Simulation summary

MgMnRhPt, (110) film, about 9 Å thick
functional: WC
net magnetization: 1.1 μB/atom

Ru-Ni compound RuNi8 in No. 139, (101) facet, film 12.7 angstroms in thickness
functional: HSEsol
net magnetization: 1.0 μB/atom

Ir-Ni-Cu-Ag compound Ir2Ni12CuAg in No. 65
functional: GGA-PBEsol
net magnetization: 0.4 μB/atom

MnNi5, (10-10) film, about 7 Å thick ({11-20} on the underlying hexagonal axes), with Co for the outermost Ni
functional: r²SCAN
net magnetization: 1.6 μB/atom

Ni-Ag compound Ni5Ag3 in No. 69
functional: r²SCAN
net magnetization: 0.4 μB/atom

VO2 (vanadium oxide) in No. 141
functional: GGA-PBEsol
net magnetization: 0.3 μB/atom

HoAu2 in I4/mmm, (001) surface, 9.0 Å film
functional: HSE
net magnetization: 1.4 μB/atom

KCrS2 (potassium chromium sulfide) in No. 164, (11-20) facet, film 3.6 angstroms in thickness
functional: mBEEF
net magnetization: 0.8 μB/atom

Cr-Al compound Cr3Al4 in No. 139, (100) facet, film 7.5 angstroms in thickness
functional: r²SCAN
remark: doubtful
net magnetization: 0.7 μB/atom

Co-Ni compound CoNi2 in No. 71, (001) facet, film 14.7 angstroms in thickness
functional: r²SCAN
net magnetization: 1.1 μB/atom

Mn-In-Ga-Al compound Mn6InGa3Al2 in No. 8
functional: GGA-PBEsol
net magnetization: 1.2 μB/atom

Hf-Fe-Rh-Al compound HfFeRhAl, (110) slab, t ≈ 9 Å, outermost Al atoms replaced with Tl
functional: MS-B86bl
net magnetization: 0.2 μB/atom